DFT results

Q: What does r²SCAN give for FeNiRh₄ (Pmmm)?
A: The ρλ along the worst axis is 16.3 ×10⁻¹⁶ Ω m² and the current spin polarization is -2 %.

Q: What does r²SCAN give for Ga₃Mg₈Sn₂ (Cmmm)?
A: The ρλ along the worst axis is 46.3 ×10⁻¹⁶ Ω m².